{"formula": "Bi2CuKS4", "sg": "Cmc21, #36", "case": "(100) face, top layer a half layer of Bi2CuKS4, then Bi2CuKS4, from the bulk band edges", "xc": "DFT (r2SCAN)", "VBM depth below vacuum [eV]": 4.37}
{"formula": "Ag2CdGeS4", "sg": "Pna21, #33", "case": "(110) face, top layer CdGeS2, then AgCdS, from the bulk band edges", "xc": "hybrid DFT (HSE06)", "VBM depth below vacuum [eV]": 6.64}
{"formula": "Cu10Hg3Zn2Sn5S20", "sg": "C2", "case": "(11-4) surface, ending in Hg3Zn2Sn5S10 over Cu10S10, from the bulk band edges", "xc": "DFT (r2SCAN)", "VBM depth below vacuum [eV]": 5.21}
{"formula": "AgCuIn2Se4", "sg": "I-4", "case": "(101) surface, ending in Cu over Se and Ag, from the bulk band edges", "xc": "r2SCAN+rVV10", "VBM depth below vacuum [eV]": 5.31}